- BiCuSeO (P4/nmm): DFT-LDA calculated widest band gap in the vicinity of the Fermi level 0.289 eV, calculated HOMO-LUMO energy gap ΔEHL 0.289 eV; vs experiment: band gap 0.82 eV (ZrSiCuAs type)
- Pb2TiNbO6 (P4/mmm), neutral Pb vacancy, 30-atom cell: DFT (PBEsol) mean outward displacement of first-shell atoms from the defect site 0.046 angstrom, maximum host-atom displacement 0.211 angstrom
- SrCaF4 (P4/mmm), Lu at the Ca position, 1 in 4: DFT (PBE) (remark: doubtful) substitution energy 2.41 eV
- TiTaAl6 (Cmmm), neutral vacant Ta site, 32-atom cell: DFT-LDA electronic density of states near the Fermi level (within about 0.4 eV) 0.329 states/eV per atom
- CuAu-ordered Ga2AsSb (P-4m2), neutral Ga-on-Sb antisite defect, under +2.4% of biaxial strain in the (001) plane, 32-atom cell, from the pure elements: DFT (PBEsol) defect formation energy 1.39 eV
- PdNiGe (P4/nmm), (001) facet, 18.6 Å film: DFT (PBEsol) electronic density of states near the Fermi level (within about 0.2 eV) 0.176 states/eV per atom
- ZrSiC2 (P3m1), (11-20) facet, 6.6 Å film: PBE0@PBE calculated lowest direct bandgap 1.544 eV
- CoNi3Si8 (P4/mmm), neutral Co vacancy, 48-atom cell, from the pure elements: PET-OMat-S (machine-learned potential) defect formation energy 3.03 eV
- 3C-SiC, neutral vacant C site, 32-atom cell, Si-rich: DFT (PBE) (remark: doubtful: it includes the strain energy of another functional's geometry) defect formation energy 4.25 eV
- Ti4Ni4Ge2PtSi (Pm): SevenNet-l3i5 (machine-learned potential) E_f -0.71 eV atom⁻¹
- zinc-blende GaAs (F-43m), (110) facet, 6.0 Å film: LAK VBM depth below vacuum 5.29 eV; vs experiment: ionisation energy 5.4 eV (single crystal, (110) face, cleaved surface, photoelectric yield spectra)
- SnSi3 (P3m1): PET-OMAD-S (machine-learned potential) volume 23.2 Å^3/atom
- Nb5VN6 (P-6): DFT-LDA volume 10.7 Å^3/atom
- InGaAsSb (R3m), (11-20) facet, 4.3 Å film: RPBE VBM depth below vacuum 4.81 eV
- SrScB4C4 (P4/m), Nb substituting for Sc, 1 in 4: optB88-vdW electronic density of states near the Fermi level (within about 0.4 eV) 0.105 states/eV per atom
- GaAl3N4 (Cm), (010) facet, 6.3 Å film: DFT (PBE) electron affinity 3.22 eV
- YSc2N3 (I4/mmm), C at the N position (next to 5 Sc and 1 Y), 1 in 15: r2SCAN meta-GGA cell spin magnetic moment 1 Bohr magnetons, largest local spin magnetic moment μ_spin 0.309 Bohr magnetons
- Bi4InGaSb2Te12 (Pm): PBE+D3(BJ) (remark: doubtful: the cell and its end members may not have kept one structure) mixing energy relative to Bi2InSbTe6 and Bi2GaSbTe6 in the Cm structure 5.261 meV/atom
- GeSb2Se4 (R3m), two-dimensional crystal, 1 layer: DFT-LDA (remark: doubtful) VBM depth below vacuum 5.69 eV
- HfTi2N2O (I4mm), (110) surface, 6.5 Å film: DFT-LDA average nearest-neighbor distance 2.054 angstrom, height difference between the highest and lowest nuclei in the film 4.537 angstrom, closest atom–atom distance 1.952 angstrom
- VIr3 (Pm-3m), (111) facet, 6.6 Å film: rev-vdW-DF2 (remark: doubtful: it includes the strain energy of another functional's geometry) E_surf 2.92 J/m^2
- NaCl-type NaH, (001) facet, 7.2 Å film: WC (remark: doubtful: it includes the strain energy of another functional's geometry) E_surf 0.22 J/m^2
- MgZnO2 (R-3m), (11-20) facet, 4.6 Å film: DFT (PBE) E_surf 1.87 J/m^2
- TiPdSi2 (Pmc21), (010) facet, 4.8 Å film: AM05 electron affinity 4.37 eV
- bcc Fe, (001) facet, 18.5 Å film: DFT (PBE) E_surf 2.52 J/m^2; vs experiment: Fe (δ, Im-3m): mean surface energy 2.22 J/m² (high temperature, near melting point)
- Ni2CuSn (Ama2), (100) facet, 8.5 Å film: DFT (PBE) work function φ 4.45 eV
- Ga4AlPAs4 (P1), neutral vacant Ga site (site 3 of 4), 30-atom cell: PW91 cell spin magnetic moment 0.971 Bohr magnetons, largest local spin magnetic moment μ_spin 0.090 Bohr magnetons
- Si3GeSn2 (Imm2), (100) facet, 4.1 Å film, hydrogen-capped: r2SCAN meta-GGA calculated lowest direct bandgap 1.480 eV
- GeBiSbTe4 (R3m), neutral vacant Sb site, 28-atom cell, from the pure elements: PET-MAD-S 1.6 (machine-learned potential) (remark: doubtful: it includes the strain energy of another functional's geometry) defect formation energy 1.16 eV
- InGa3P4 (Cm), (010) facet, 5.9 Å film: PBE0@PBE calculated bandgap 1.73 eV
- Ti4HgPbC2 (P-6m2), neutral C vacancy, 32-atom cell: r2SCAN meta-GGA electronic density of states near the Fermi level (within about 0.4 eV) 0.516 states/eV per atom
- β-Y2Si2O7 (C2/m), (110) facet, 16.3 Å film: DFT (PBE) E_surf 0.92 J/m^2